Simulation summary

| Compound | Case | Functional | Remark | Result |
|---|---|---|---|---|
| dissociation of adsorbed HCOOH into adsorbed CHOH and O on CO-precovered Ir(111) (7.8 CO per nm²) | supercell area of 1.03 nm² | harmonic transition-state theory on r²SCAN+rVV10//rev-vdW-DF2 | the same calculation in rev-vdW-DF2 missed its lab check on clean surfaces' barriers; the barrier may be too high, as the path starts above the reactants' lowest state; the layer rearranges into a higher form than its reference, and a lower one may exist | log10 of the forward rate constant in s⁻¹ at 200 °C -3.9; log10 of the forward rate constant in s⁻¹ at 300 °C -1.1; log10 of the forward rate constant in s⁻¹ at 400 °C 0.9; log10 of the reactive sticking probability at 300 °C, assuming no blocking by the layer -11.6 |
| fluorine substituting for oxygen in amorphous gallium zinc oxide with Ga:Zn = 1:1 | at the position of a host O atom formerly bound to Ga (1.85 Å), Ga (1.86 Å) and Ga (1.87 Å) | DFT-HSE06 | a learned potential made the glass; not checked against measurements; one site in one model; the ion has left its site, so it's more like an interstitial near a neutral vacancy; includes a lasting rearrangement of the glass | (−/+) CTL below the CBM -0.21 eV |
| MoO$_2$Cl$_2$/Si-terminated Mo$_3$Si(110) with an O precoverage of 11.8 nm⁻² | supercell area of 1.35 nm² | r²SCAN+rVV10//rev-vdW-DF2 | the same calculation in rev-vdW-DF2 missed its lab check on clean surfaces; the surface itself rearranges; the layer rearranges into a higher form than its reference, and a lower one may exist; it may split as it lands; the layer has a lower arrangement that the search missed | energy of adsorption (negative = exothermic) -1.74 eV; E$_{ads}$ − E$_{ads}$(clean surface), positive if weaker 1.44 eV |
| Rh(C2H4)2 adsorbed on Rh(100) | - | rev-vdW-DF2 | - | shortest bond from adsorbate Rh to surface Rh 2.56 Å; nearest surface Rh distance from adsorbate C 2.10 Å; maximum Rh–C bond distance in the adsorbate 2.49 Å; longest C-C bond length in the adsorbate 1.48 Å; intra-adsorbate Rh–H bond length 1.91 Å; intra-adsorbate C–H bond length 1.15 Å |
| ligand substitution reaction of [Co(H$_2$O)$_6$]²⁺ with C$_6$H$_6$NO$_6$³⁻ that produces [Co(C$_6$H$_6$NO$_6$)(H$_2$O)$_2$]⁻ and 4 H$_2$O in aqueous medium | ligand, in any protonation state: nitrilotriacetate | ωB97M-V/SMD//B3LYP-D4 with no outer waters | this method missed its lab check; the method's mean absolute error on like measurements is 9.3 log units | log10 of the stability constant at 25 °C 30.9; Δ$_r$G⦵(25 °C) -176.6 kJ mol⁻¹ |
| amorphous InGaZnO$_4$ slab bearing 6.9 OH per square nanometer of surface | band of the antisymmetric C-H stretch of CH3 bonded to Si (the higher in wavenumber of 2 such; 3 modes per cell) at the reacting site after the step O-H* + O-SiMe2(NMe2)* → (O)2SiMe2* + HNMe2 (earlier: SiMe2(NMe2)2 binds at O-H and loses NMe2 as HNMe2), 1.2 nm² surface cell | DFT-PBEsol | not checked against measurements; one small patch, and a learned potential made the glass; the product may have lower forms; rough, from few k-points | sum of the two in-plane components of the infrared intensity per cell 38 km/mol |
| normal spinel MgAl$_2$O$_4$ | Zn interstitial ($\mathrm{Zn_{i}}$) | DFT-r2SCAN | - | net atomic charge of Zn from Bader analysis, defect charge state +2 1.29 e; net atomic charge of Zn from Bader analysis, defect charge state 0 0.02 e; net atomic charge of Zn from Bader analysis, defect charge state -2 -0.77 e |
| amorphous Si$_3$N$_4$ surface terminated with 4.3 NH$_2$ and 4.3 NH per nm² | etch step (*N)2(*NH)Si(NH2) + HF(g) + NH3(g) → (*N)2(*NH)SiF + NH3(g) + NH3(g) (HF replacing NH2, with NH3 as the proton's relay), initial d(Si-N) = 1.71, 1.71, 1.81, 1.85 Å at the reacting Si, 1.71 Å bond broken, cell area 1.16 nm² | r²SCAN+rVV10 | not checked against measurements; its edge-sharing tetrahedra may be unusually reactive; one patch of a glass that a learned potential made; one site of one small amorphous model; the surface is metastable, as it has a lower form | energy of the separated products relative to the separated reactants -0.99 eV; ΔE (separated reactants → adsorbed products) -1.78 eV; total desorption energy of the two gaseous products 0.79 eV |